DFT results

HISS gives a Si dangling bond (backed by three O) with added Br near the interface of SiO2 on Si0.75Ge0.25(110) strained to Si (4.3 Å into the a-SiO$_2$ from interface 2) (remark: one site in one model; shallow levels aren't counted; a lower structure may be missing) a charge state stable throughout the band gap of Si$_{0.75}$Ge$_{0.25}$ of 0.00 e.